DFT results

r²SCAN + Boltzmann transport run on RuAl(110) in the CsCl structure with 8.0 × 10^14 O atoms/cm², deposited at random and then annealed, mean over 2 configurations, 101 Å² surface unit cell (remark: this method missed its lab check on pure metals) finished: surface diffuseness 1 − p (0 = fully specular) = 0.751, dρ/d(1/t) per surface in the thick-film limit, averaged over transport directions = 8.19 μΩ cm nm, surface-scattering contribution to the resistivity–thickness product per surface, thick-film limit, current along [001] = 4.43 μΩ cm nm, surface-scattering contribution to the resistivity–thickness product per surface, thick-film limit, current along [1-10] = 11.94 μΩ cm nm
LAK + Boltzmann transport run on Al-terminated D023 Al3Zr(001) with a flat, clean surface, terminated with the top layer 2.14 Å above the next (Al/Zr) layer, (1×1) surface cell (remark: the same calculation in r2SCAN missed its lab check on pure metals) finished: surface diffuseness 1 − p (0 = fully specular) = 0.054, excess resistivity × film thickness per surface, thick-film limit = 1.35 μΩ cm nm, degree of diffuse electron scattering 1 - p without relaxation (0 when purely specular) = 0.047, thickness-normalized surface resistivity contribution, Δρ·t per surface, thick film, hypothetical perfectly diffuse surface = 24.90 μΩ cm nm
LAK + Boltzmann transport run on Si-terminated fluorite CoSi2(111) under a thin melt-quenched TaN layer, layer areal density 44 atoms nm⁻², mean over 2 realizations, cleaved with the outermost plane 0.77 Å above the underlying (Co) plane, surface cell of 147 Å² (remark: the same calculation in r2SCAN missed its lab check on pure metals; a learned potential made the layer) finished: surface diffuseness 1 − p (0 = fully specular) = 0.722, excess resistivity × film thickness per surface, thick-film limit = 13.76 μΩ cm nm
LAK + Boltzmann transport run on P21/m AuAl(010) with one adsorbed C atom per cell, 160 Å² surface cell, cell with β = 92° (remark: the same calculation in r2SCAN missed its lab check on pure metals; includes a change of the whole surface's reconstruction; a wider cell would probably scatter more) finished: surface diffuseness 1 − p (0 = fully specular) = 0.499, dρ/d(1/t) per surface in the thick-film limit, averaged over transport directions = 10.19 μΩ cm nm, surface-scattering contribution to the resistivity–thickness product per surface, thick-film limit, current along [100] = 12.77 μΩ cm nm, added resistivity times thickness per surface of a thick film (current perpendicular to [100]) = 7.56 μΩ cm nm, diffuse scattering cross-section per defect, σ_diff = 42.5 Å², Δ(ρd) at 1 defect/nm², relative to the clean surface = 8.67 μΩ cm nm
r²SCAN + Boltzmann transport run on fcc iridium (110) with a clean, smooth surface, primitive surface unit cell (remark: this method missed its lab check) finished: surface diffuseness 1 − p (0 = fully specular) = 0.481, dρ/d(1/t) per surface in the thick-film limit, averaged over transport directions = 3.36 μΩ cm nm, surface-scattering contribution to the resistivity–thickness product per surface, thick-film limit, current along [1-10] = 2.40 μΩ cm nm, surface-scattering contribution to the resistivity–thickness product per surface, thick-film limit, current along [001] = 4.32 μΩ cm nm, degree of diffuse electron scattering 1 - p without relaxation (0 when purely specular) = 0.466, thickness-normalized surface resistivity contribution, Δρ·t per surface, thick film, hypothetical perfectly diffuse surface = 6.99 μΩ cm nm
PBEsol + Boltzmann transport run on fcc Al(100) with an O coverage of 15.7 atoms/nm², randomly deposited and annealed, mean over 2 configurations, 128 Å² surface unit cell (remark: the same calculation in r2SCAN missed its lab check) finished: surface diffuseness 1 − p (0 = fully specular) = 0.611, excess resistivity × film thickness per surface, thick-film limit = 6.47 μΩ cm nm
PBEsol + Boltzmann transport run on O-covered hcp Ru(11-20), 16.3 O atoms nm⁻², random deposition followed by annealing, mean over 2 configurations, 80 Å² surface unit cell (remark: the same calculation in r2SCAN missed its lab check) finished: surface diffuseness 1 − p (0 = fully specular) = 0.782, dρ/d(1/t) per surface in the thick-film limit, averaged over transport directions = 6.05 μΩ cm nm, surface-scattering contribution to the resistivity–thickness product per surface, thick-film limit, current along [0001] = 3.50 μΩ cm nm, surface-scattering contribution to the resistivity–thickness product per surface, thick-film limit, current along [1-100] = 8.60 μΩ cm nm
r²SCAN + Boltzmann transport run on Cl/bcc-W(100) (3.7 atoms nm⁻², randomly deposited, then annealed), mean over 2 configurations, 161 Å² surface unit cell (remark: this method missed its lab check; the bare face reconstructs in this cell) finished: surface diffuseness 1 − p (0 = fully specular) = 0.655, excess resistivity × film thickness per surface, thick-film limit = 12.73 μΩ cm nm
r²SCAN + Boltzmann transport run on atomic hydrogen on the aluminum-terminated (111) facet of NiAl in the CsCl structure (one adatom per cell), simulation cell covering 128 Å² of surface (remark: this method missed its lab check on pure metals) finished: surface diffuseness 1 − p (0 = fully specular) = 0.757, excess resistivity × film thickness per surface, thick-film limit = 11.95 μΩ cm nm, diffuse scattering cross-section per defect, σ_diff = -2.3 Å², Δ(ρd) at 1 defect/nm², relative to the clean surface = -0.37 μΩ cm nm
r²SCAN + Boltzmann transport run on fcc Rh(100) with one adsorbed N atom per cell, 116 Å² surface cell (remark: this method missed its lab check) finished: surface diffuseness 1 − p (0 = fully specular) = 0.563, excess resistivity × film thickness per surface, thick-film limit = 3.75 μΩ cm nm, diffuse scattering cross-section per defect, σ_diff = 17.8 Å², Δ(ρd) at 1 defect/nm², relative to the clean surface = 1.18 μΩ cm nm
r²SCAN + Boltzmann transport run on Si-terminated (100) face of cubic fluorite-type CoSi2 with an isolated Cl adatom in each surface cell, simulation cell covering 113 Å² of surface (remark: this method missed its lab check on pure metals; the bare face reconstructs in this cell) finished: surface diffuseness 1 − p (0 = fully specular) = 0.665, excess resistivity × film thickness per surface, thick-film limit = 10.90 μΩ cm nm, diffuse scattering cross-section per defect, σ_diff = 3.8 Å², Δ(ρd) at 1 defect/nm², relative to the clean surface = 0.62 μΩ cm nm
PBEsol with spin–orbit coupling + Boltzmann transport run on I4/mmm Pt2Si(112) with one adsorbed O atom per cell, 137 Å² surface cell (remark: the same calculation in r2SCAN missed its lab check on pure metals) finished: surface diffuseness 1 − p (0 = fully specular) = 0.833, dρ/d(1/t) per surface in the thick-film limit, averaged over transport directions = 25.93 μΩ cm nm, surface-scattering contribution to the resistivity–thickness product per surface, thick-film limit, current along [11-1] = 21.63 μΩ cm nm, surface-scattering contribution to the resistivity–thickness product per surface, thick-film limit, current along [1-10] = 30.24 μΩ cm nm, diffuse scattering cross-section per defect, σ_diff = 2.7 Å², Δ(ρd) at 1 defect/nm², relative to the clean surface = 0.83 μΩ cm nm
LAK + Boltzmann transport run on fcc Ir(100) with a thin Al2O3 capping layer generated by melt-quench, film areal density 51×10¹⁴ cm⁻², averaged over 2 structural models, A = 118 Å² (remark: the same calculation in r2SCAN missed its lab check; a learned potential made the layer) finished: surface diffuseness 1 − p (0 = fully specular) = 0.667, excess resistivity × film thickness per surface, thick-film limit = 5.01 μΩ cm nm
PBEsol + Boltzmann transport run on bare, flat (100) face of bcc molybdenum, simulation cell covering 159 Å² of surface (remark: the same calculation in r2SCAN missed its lab check; the bare face reconstructs in this cell) finished: surface diffuseness 1 − p (0 = fully specular) = 0.619, excess resistivity × film thickness per surface, thick-film limit = 7.58 μΩ cm nm, degree of diffuse electron scattering 1 - p without relaxation (0 when purely specular) = 0.630, thickness-normalized surface resistivity contribution, Δρ·t per surface, thick film, hypothetical perfectly diffuse surface = 12.25 μΩ cm nm
LAK + Boltzmann transport run on O-adsorbed CuAl2(110) (θ phase, Al-terminated, one adatom per supercell), cut with its top layer 1.35 Å above the next (Al) layer, termination variant 1, 163 Å² surface cell (remark: the same calculation in r2SCAN missed its lab check on pure metals) finished: surface diffuseness 1 − p (0 = fully specular) = 0.559, dρ/d(1/t) per surface in the thick-film limit, averaged over transport directions = 7.51 μΩ cm nm, surface-scattering contribution to the resistivity–thickness product per surface, thick-film limit, current along [001] = 5.97 μΩ cm nm, surface-scattering contribution to the resistivity–thickness product per surface, thick-film limit, current along [1-10] = 9.05 μΩ cm nm, diffuse scattering cross-section per defect, σ_diff = 27.3 Å², Δ(ρd) at 1 defect/nm², relative to the clean surface = 3.67 μΩ cm nm
r²SCAN + Boltzmann transport run on Cl/Mo3Si(100) (A15, Mo/Si termination, 1 adatom/cell), simulation cell covering 95 Å² of surface (remark: this method missed its lab check on pure metals) finished: surface diffuseness 1 − p (0 = fully specular) = 0.330, dρ/d(1/t) per surface in the thick-film limit, averaged over transport directions = 6.59 μΩ cm nm, Δρ·t per surface in the large-thickness limit (current along the higher-conductivity of two perpendicular in-plane axes) = 6.55 μΩ cm nm, thick-film (ρ − ρ_bulk)·d per surface for current along the more resistive of two perpendicular in-plane axes = 6.63 μΩ cm nm, diffuse scattering cross-section per defect, σ_diff = 21.3 Å², Δ(ρd) at 1 defect/nm², relative to the clean surface = 4.24 μΩ cm nm
r²SCAN + Boltzmann transport run on Al-terminated C15 Al2Y(111) with a flat, clean surface, surface termination: first layer 1.70 Å above second layer ((Y)), primitive in-plane cell (remark: this method missed its lab check on pure metals) finished: surface diffuseness 1 − p (0 = fully specular) = 0.505, excess resistivity × film thickness per surface, thick-film limit = 16.08 μΩ cm nm, degree of diffuse electron scattering 1 - p without relaxation (0 when purely specular) = 0.504, thickness-normalized surface resistivity contribution, Δρ·t per surface, thick film, hypothetical perfectly diffuse surface = 31.86 μΩ cm nm
LAK + Boltzmann transport run on clean, atomically flat CsCl-type RuSi(110) surface, simulation cell covering 96 Å² of surface (remark: the same calculation in r2SCAN missed its lab check on pure metals) finished: surface diffuseness 1 − p (0 = fully specular) = 0.292, dρ/d(1/t) per surface in the thick-film limit, averaged over transport directions = 9.42 μΩ cm nm, surface-scattering contribution to the resistivity–thickness product per surface, thick-film limit, current along [001] = 4.86 μΩ cm nm, surface-scattering contribution to the resistivity–thickness product per surface, thick-film limit, current along [1-10] = 14.09 μΩ cm nm, degree of diffuse electron scattering 1 - p without relaxation (0 when purely specular) = 0.358, thickness-normalized surface resistivity contribution, Δρ·t per surface, thick film, hypothetical perfectly diffuse surface = 32.32 μΩ cm nm
r²SCAN + Boltzmann transport run on Si-terminated C54 TiSi2(111) with a flat, clean surface, cut with its top layer 0.28 Å above the next (Si) layer, primitive surface cell, with a the shortest axis and c the longest (remark: this method missed its lab check on pure metals) finished: surface diffuseness 1 − p (0 = fully specular) = 0.530, dρ/d(1/t) per surface in the thick-film limit, averaged over transport directions = 12.93 μΩ cm nm, surface-scattering contribution to the resistivity–thickness product per surface, thick-film limit, current along [1-10] = 12.52 μΩ cm nm, added resistivity times thickness per surface of a thick film (current perpendicular to [1-10]) = 13.34 μΩ cm nm, degree of diffuse electron scattering 1 - p without relaxation (0 when purely specular) = 0.521, thickness-normalized surface resistivity contribution, Δρ·t per surface, thick film, hypothetical perfectly diffuse surface = 24.38 μΩ cm nm
r²SCAN + Boltzmann transport run on Si-terminated fluorite NiSi2(111) under a graphene monolayer, slab cut with (Ni) as the second layer, 0.78 Å beneath the top one, surface area per cell 151 Å² (remark: this method missed its lab check on pure metals) finished: surface diffuseness 1 − p (0 = fully specular) = 0.495, excess resistivity × film thickness per surface, thick-film limit = 15.02 μΩ cm nm
r²SCAN + Boltzmann transport run on L12 Al3Lu(111) with 8.3 O atoms per nm², deposited at random and annealed, mean over 2 configurations, 120 Å² surface unit cell (remark: this method missed its lab check on pure metals) finished: surface diffuseness 1 − p (0 = fully specular) = 0.831, excess resistivity × film thickness per surface, thick-film limit = 18.25 μΩ cm nm
LAK + Boltzmann transport run on hcp Ru(11-20) under a thin melt-quenched Ta layer, layer of 26 atoms per nm², mean of 2 samples, 80 Å² surface cell (remark: the same calculation in r2SCAN missed its lab check; a learned potential made the layer; so thin a layer can crystallize, which makes the result depend on the cell) finished: surface diffuseness 1 − p (0 = fully specular) = 0.518, dρ/d(1/t) per surface in the thick-film limit, averaged over transport directions = 3.98 μΩ cm nm, surface-scattering contribution to the resistivity–thickness product per surface, thick-film limit, current along [0001] = 2.57 μΩ cm nm, surface-scattering contribution to the resistivity–thickness product per surface, thick-film limit, current along [1-100] = 5.39 μΩ cm nm
LAK + Boltzmann transport run on I4/mmm Pt2Si(112) under a thin melt-quenched TiN layer, film areal density 44×10¹⁴ cm⁻², averaged over 2 structural models, A = 137 Å² (remark: the same calculation in r2SCAN missed its lab check on pure metals; a learned potential made the layer; so thin a layer can crystallize, which makes the result depend on the cell) finished: surface diffuseness 1 − p (0 = fully specular) = 0.954, dρ/d(1/t) per surface in the thick-film limit, averaged over transport directions = 28.57 μΩ cm nm, surface-scattering contribution to the resistivity–thickness product per surface, thick-film limit, current along [11-1] = 25.99 μΩ cm nm, surface-scattering contribution to the resistivity–thickness product per surface, thick-film limit, current along [1-10] = 31.10 μΩ cm nm
LAK + Boltzmann transport run on flat, uncovered (011) face of NiSi in the MnP structure, ending in a layer of Si atoms, surface termination: first layer 0.78 Å above second layer ((Ni)), primitive in-plane cell (remark: the same calculation in r2SCAN missed its lab check on pure metals) finished: surface diffuseness 1 − p (0 = fully specular) = 0.890, dρ/d(1/t) per surface in the thick-film limit, averaged over transport directions = 20.10 μΩ cm nm, surface-scattering contribution to the resistivity–thickness product per surface, thick-film limit, current along [100] = 11.36 μΩ cm nm, surface-scattering contribution to the resistivity–thickness product per surface, thick-film limit, current along [01-1] = 28.77 μΩ cm nm, degree of diffuse electron scattering 1 - p without relaxation (0 when purely specular) = 0.888, thickness-normalized surface resistivity contribution, Δρ·t per surface, thick film, hypothetical perfectly diffuse surface = 22.57 μΩ cm nm